{"compound": "MoO(OH)Br2 on (110)-oriented tetragonal MoSi2 with a mixed Mo/Si terminating layer", "method": "rev-vdW-DF2", "Bader net charge Q_ads [e]": -1.23, "ΔΦ (after minus before adsorption) at one adsorbate per 1.25 nm² [eV]": 0.15, "highest-frequency harmonic mode of the adsorbate [cm-1]": 3674}
{"compound": "a-InGaZnO4 (cooling rate 3 K/ps)", "system": "O atom (bonded to 1 In, 1 Ga and 2 Zn; 3.35 Å from the defect) at interstitial H (charge +1; as a hydroxyl; nearest metals Ga at 2.3 Å, Ga at 2.6 Å, In at 2.8 Å, Zn at 2.9 Å and In at 3.0 Å)", "method": "HSE06 on r²SCAN geometries", "remark": "such values missed their lab check; a learned potential made the glass; includes a lasting rearrangement of the glass", "electric quadrupole coupling constant C_Q of the O-17 nucleus [MHz]": -2.23}
{"compound": "reaction Ir(Me-amd)(CO)2* + O* → Ir(Me-amd)(CO)* + CO2* on Ir(111) precovered with 7.4 O per nm²", "system": "1.61 nm² cell, Me-amd: N,N'-dimethylacetamidinate", "method": "harmonic transition-state theory on rev-vdW-DF2", "remark": "this method missed its lab check on clean surfaces' barriers; the barrier may be too high, as the path starts above the reactants' lowest state; the barrier may be too low, as DFT didn't follow the whole path; DFT didn't follow the whole path; may be too fast, as any rise to the separated fragments isn't counted", "log10(kf/s⁻¹) at 200 °C, per site at unit coverages": -3.1, "log10(kf/s⁻¹) at 300 °C, per site at unit coverages": -0.1, "log10(kf/s⁻¹) at 400 °C, per site at unit coverages": 2.1}
{"compound": "single Zn atom adsorbed on Si(111) with a monolayer of F (one atop each top-layer Si atom)", "method": "GGA-PBEsol", "remark": "the same calculation in r2SCAN+rVV10 missed its lab check on metal adatoms; an idealized termination", "ΔE_ads from the free atom (negative = exothermic) [eV]": -0.032}
{"compound": "As_Si associated with H near the HfO2/SiO2/Si0.75Ge0.25(001) interface, Si0.75Ge0.25 strained to Si", "system": "3.1 Å beneath interface 1 in Si0.75Ge0.25, upper (001) Si0.75Ge0.25–SiO2 interface", "method": "HSE", "remark": "one site in one model; this method missed its lab check", "Fermi-contact term A_iso for As-75, atom of highest spin density, q = +1 [MHz]": 331.0}
{"compound": "wurtzite ZnO with 8.33% Cd on the cation sublattice", "system": "Zn44Cd4O48 SQS (one configuration), (0001) film strained biaxially by +1%, homogeneous +P to -P or reverse switching through the layered hexagonal structure", "method": "r²SCAN+rVV10", "volume per cation at the transition state [Å³]": 22.44, "c/a ratio in the transition-state geometry": 1.456, "calculated band gap (at the transition state) [eV]": 1.25}
{"compound": "a-InGaZnO (In:Ga:Zn = 2:3:1)", "system": "O atom (bonded to 2 In, 1 Ga and 1 Zn at 1.84 to 2.48 Å), pristine structure from quench run 7", "method": "r²SCAN with semicore states", "remark": "such values missed their lab check; a learned potential made the glass", "electric quadrupole coupling constant C_Q of the O-17 nucleus [MHz]": -2.00}
{"compound": "amorphous In-Ga oxide (In:Ga = 3:1)", "system": "O atom (bonded to 2 In and 1 Ga; 2.98 Å from the defect) at an O vacancy (charge 0; the missing O was bonded to 2 In and 2 Ga; nearest metals Ga at 1.5 Å, Ga at 1.7 Å, In at 2.5 Å, In at 2.7 Å and In at 3.6 Å)", "method": "HSE06 on r²SCAN geometries", "remark": "such values missed their lab check; a learned potential made the glass", "electric quadrupole coupling constant C_Q of the O-17 nucleus [MHz]": 5.57}
{"compound": "interstitial O near the interface of Al2O3 on cation-terminated In0.5Ga0.5As(001)", "system": "3.0 Å into the In0.5Ga0.5As from interface 2, the lower cation-terminated (001) face of In0.5Ga0.5As against Al2O3, bonded to 1 As + 1 Ga at charge 0, bonded to 2 Al + 1 Ga at charge -2, Fermi level at the VBM of In0.5Ga0.5As, against O2 molecules", "method": "r²SCAN", "remark": "one site in one model; not checked against measurements", "E^f (q = 0) [eV]": -1.49}
{"compound": "amorphous indium-zinc oxide (2:1 In:Zn)", "system": "O atom (bonded to 1 In and 2 Zn; to 3 In and 1 Zn without the defect; 3.70 Å from the defect) at an O vacancy (charge +2; the missing O was bonded to 1 In and 3 Zn; nearest metals Zn at 1.9 Å, Zn at 2.3 Å, Zn at 2.4 Å, In at 2.5 Å and In at 3.3 Å)", "method": "r²SCAN", "remark": "such values missed their lab check; a learned potential made the glass", "electric quadrupole coupling constant C_Q of the O-17 nucleus [MHz]": 4.73, "ηQ": 0.48}
{"compound": "entrance-channel complex of the gas-phase In(CH3)3 + F → In(CH2)(CH3)2 + HF abstraction", "system": "spin doublet", "method": "r²SCAN-D4//ωB97X-D3(BJ)", "remark": "not checked against measurements", "ΔH_298 with respect to the isolated reactants [kJ/mol]": -290.8}
{"compound": "scandium-doped ZrO2, antipolar orthorhombic phase (Pbca), 12.5% of cation sites doped, 3.12% of oxygen sites vacant as compensation", "system": "epitaxially strained to the (001) plane of the polar phase at +2% biaxial strain, in its own lowest-energy orientation, single Zr28Sc4O62 SQS", "method": "r²SCAN+rVV10", "effective coordination number of Sc": 6.3, "average first-shell bond length of Sc [Å]": 2.155, "effective coordination number of Zr": 6.6, "average first-shell bond length of Zr [Å]": 2.149, "effective coordination number of O": 3.4, "average first-shell bond length of O [Å]": 2.149}
{"compound": "the aqueous cleavage of the Ge-Ge bond of GeH(GeH3)2-GeH3 (a cluster model of germanium) by water (helped by H3PO4)", "system": "3 further explicit waters, etchant at 1 mol/L, direct path with no adduct", "method": "ωB97M-V/SMD//B3LYP-D4", "remark": "this method missed its lab check; rough, as its top isn't a saddle; ωB97M-V's barriers for Ge and SiGe are far above those from measured etch rates", "free energy of activation ΔG_act (25 °C, max. rise from reactants or any prior minimum) [kJ/mol]": 181.4, "lg(k/s⁻¹) per bond from Eyring theory at 25 °C and c(etchant) = 1 mol/L": -19.0, "log_10 of the second-order transition-state theory rate constant per bond in M⁻¹ s⁻¹ (25 °C, dilute limit)": -19.0}
{"compound": "Ge(100)-(2×1)-H phase with all dimers doubly occupied as H–Ge–Ge–H", "system": "gain peak (mostly the umbrella of CH3 bonded to N) in the infrared difference spectrum (after less before, reacting groups only, field normal to the surface, 20 cm-1 line width) of the step Ge-H* + SiMe3(NMe2) → Ge-NMe2* + SiHMe3, slab model with a cell area of 1.3 nm²", "method": "r²SCAN+rVV10", "remark": "not checked against measurements; the product may have lower forms", "infrared intensity per cell of a single line as high as the gain peak [km/mol]": 2.0}
{"compound": "alpha-alumina", "space_group": "R-3c", "system": "Zn at the Al position adjacent to interstitial H, defect charge +1, electron spin 1/2, point symmetry ~C1", "method": "r²SCAN on HSE06 geometries", "integrated spin density summed over all Al sites [electrons]": -0.02, "integrated spin density summed over all H sites [electrons]": 0.00, "integrated spin density summed over all O sites [electrons]": 1.00, "integrated spin density summed over all Zn sites [electrons]": 0.02}
{"compound": "reaction Ti(CH3)2Cp2* → Ti(CH2)(CH3)Cp2* + H* on Si/Ti-terminated C54-TiSi2(131) (axes a < b < c)", "method": "rev-vdW-DF2", "remark": "this method missed its lab check; the barrier may be too low, as DFT didn't follow the whole path", "activation energy from the adsorbed reactant [eV]": 0.77, "ETS relative to the gas-phase reactant [eV]": -1.10}